gas-phase reaction Nb(NtBu)(OEt)3 → Nb(NtBu)(OEt)2 + OEt / r2SCAN-D4//PBE0-D3(BJ) (remark: not checked against measurements) / BDE at 298 K: 427.5 kJ/mol
gaseous CrO2(OiPr), name: isopropoxodioxochromium / ωB97M-V//ωB97X-D3(BJ) (remark: not checked against measurements) / EA_ad: 2.71 eV
the gas-phase dissociative ionization e⁻ + PtCl3 → PtCl2 + Cl⁺ + 2 e⁻ / r2SCAN-D4//ωB97X-D3(BJ) (remark: not checked against measurements) / thermodynamic threshold energy at 0 K: 15.03 eV
MgO [Fm-3m], vacancy of Mg next to a vacancy of Mg, in its lowest form at each charge / HSE06 (remark: the pair may not be bound; the supercell may bias an open shell's anisotropy; not checked against measurements) / variation in defect formation energy with Fermi level at the top of the valence band, charge state -3, isotropic volume change of -1.5%: 160 meV / variation in defect formation energy with Fermi level at the top of the valence band, charge state -3, isotropic volume change of +1.5%: -172 meV / strain-induced change in formation energy of the defect in charge state -3 with the Fermi level at the valence band maximum, most favourable orientation, (001) biaxial strain of -2%: 43 meV / strain-induced change in formation energy of the defect in charge state -3 with the Fermi level at the valence band maximum, most favourable orientation, (001) biaxial strain of +2%: -460 meV / strain-induced shift in formation energy for the lowest-energy defect orientation, uniaxial stress along [110], -1% strain, q = -3, E_F = E_VBM: -60 meV / strain-induced shift in formation energy for the lowest-energy defect orientation, uniaxial stress along [110], +1% strain, q = -3, E_F = E_VBM: -233 meV